O substituting for N at the Σ3 (112)[1-10] symmetric tilt grain boundary in rock-salt TiN (one segregated atom for every 0.88 nm² of boundary) was studied in RPBE (remark: not checked against measurements), where its Rice-Wang strengthening energy per solute atom (positive = strengthening, negative = embrittling), solute in its most stable site on either fracture surface equals -0.83 eV. Within r2SCAN meta-GGA, an O atom (bonded to 2 In and 1 Ga; to 3 In and 1 Ga without the defect; 3.79 Å from the defect) at an O vacancy holding one H (charge +1; as H on metal; the missing O was bonded to 4 In; nearest metals In at 2.0 Å, In at 2.3 Å, In at 2.4 Å, In at 2.5 Å and In at 3.3 Å) in amorphous InGaO_x (In/Ga = 2/1) (remark: such values missed their lab check; a learned potential made the glass; includes a lasting rearrangement of the glass) is found to have a ¹⁷O quadrupole coupling C_Q (eQV_zz/h) of 5.27 MHz and a quadrupole asymmetry parameter η of 0.18. A Fe(i) center in rhombohedral PZT 50/50 in R3m (atoms exchanged with reservoirs of the pure elements) was studied in r²SCAN with HSE06 band edges (remark: a lower state may be missing; not checked against measurements), where its formation energy with the Fermi level at midgap equals 0.88 eV and its most stable charge state with the Fermi level at midgap equals 3 e. Within PBE0-D3(BJ)//ωB97X-D3(BJ), the reactant complex of the gas-phase ligand exchange MoO2I2 + Al(N(CH3)2)3 → MoO2(N(CH3)2)I + Al(N(CH3)2)2I (singlet spin state) (remark: not checked against measurements) is found to have an enthalpy at 298 K with respect to the infinitely separated reactants of -125.0 kJ/mol. Within r2SCAN meta-GGA, a Ga atom (bonded to 4 O; 2.45 Å from the defect) at interstitial H (charge +1; as a hydroxyl; nearest metals Ga at 2.4 Å, Ga at 2.4 Å, Ga at 2.5 Å, Ga at 2.9 Å and Zn at 3.1 Å) in amorphous GaZnO_x (Ga/Zn = 5/1) (remark: such values missed their lab check; a learned potential made the glass) is found to have a ⁷¹Ga C_Q of 14.0 MHz and a quadrupole asymmetry parameter η of 0.89. Within HSE06 hybrid DFT, Sc on Hf's site in monoclinic HfO2 in P21/c (charge +1, spin 1, about C1 symmetry, nucleus: O with 2 Hf at 2.16 to 2.27 Å and 1 Sc at 2.19 Å, 2.72 Å from the atom with the most spin) (remark: a lower, rearranged state exists) is found to have a ¹⁷O HFC principal value Aii (lowest in magnitude) of 27.4 MHz, an intermediate-magnitude principal value of the ¹⁷O hyperfine tensor of 35.5 MHz, a ¹⁷O HFC principal value Aii (greatest in magnitude) of -141 MHz and a core-polarization contribution to the ¹⁷O isotropic hyperfine coupling constant of 52.1 MHz. An O atom (bonded to 1 In, 1 Ga and 2 Zn; 2.56 Å from the defect) at an O vacancy holding one H (charge -1; as H on metal; the missing O was bonded to 2 In and 2 Zn; nearest metals In at 1.6 Å, In at 2.0 Å, Zn at 2.1 Å, Zn at 3.2 Å and Zn at 3.5 Å) in amorphous In-Ga-Zn-O (In:Ga:Zn = 5:1:3) was studied in r2SCAN meta-GGA (remark: such values missed their lab check; a learned potential made the glass; metals trap two of the electrons, and in HSE06 such forms are almost never as stable as charge +1), where its ¹⁷O quadrupole coupling C_Q (eQV_zz/h) equals 2.25 MHz and its quadrupole asymmetry parameter η equals 0.81. Within r²SCAN + one-dimensional multiphonon theory with HSE06 coupling, copper replacing boron in c-boron nitride (μ_tot(q = 0) = 2 μB, μ_tot(q = -1) = 1 μB, q = 0 in a metastable atomic configuration) (remark: the carrier changes its orbital on the way; from an extrapolated curve; other routes probably dominate; such values missed their lab check badly, and real capture can be far faster) is found to have a σp(T = 300 K) for direct multiphonon capture of a hole at a defect of charge -1 of 2.1e-18 cm². Na on Ga's site in β-Ga2O3 in C2/m (on the Ga site with 6 O neighbours at a mean 2.00 Å, net spin 0 μB at charge 0 and 1 μB at charge -1) was studied in DD-r²SCAN (remark: a lower electronic state was found; one vibration describes it poorly; the host also self-traps holes; such barriers missed their lab check, and real ones can be far lower), where its classical hole capture barrier at charge -1 from the configuration coordinate diagram equals 0.65 eV. A P(i) center in tetragonal titanium trialuminide in I4/mmm (P2 partial pressure of 1 bar, provided no compound precipitates) was studied in PBEsol on rescaled r²SCAN geometries (remark: not checked against measurements), where its log₁₀ solubility of P (P/host atomic ratio) at 100 °C equals -8.5, its log₁₀ solubility of P (P/host atomic ratio) at 400 °C equals -6.9 and its log₁₀ solubility of P (P/host atomic ratio) at 800 °C equals -6.1. the product complex of the gas-phase ligand exchange Al(CH3CH(CH3)O)(CH3)2 + GeH4 → AlH(CH3)2 + GeH3OCH(CH3)2 (singlet spin state) was studied in ωB97X-D3(BJ), where its d(Al–O) for the bond broken by the reaction equals 1.94 angstrom, its Mayer bond order of the reaction's scissile Al–O bond equals 0.46, its d(Ge–H) for the bond broken by the reaction equals 2.57 angstrom, its Mayer bond order of the reaction's scissile Ge–H bond equals 0.11, its distance between the Al and H atoms that become bonded in the reaction equals 1.63 angstrom and its Mayer bond order for the aluminum–hydrogen bond established in the course of the reaction equals 0.83. Within DFT (PBEsol), a Ga(Ge)-Li(i) pair in alpha-germanium (C_3v configuration in the 0 charge state, lattice constants fixed at measured values) is found to have a Li-Ga bond distance at the defect in the 64-site cell with one k-point of 2.486 angstrom.